Calculated properties

HSE06 hybrid DFT run on tetragonal ordered Cs1.5K0.5Te in #115 finished: computed min. direct gap = 2.592 eV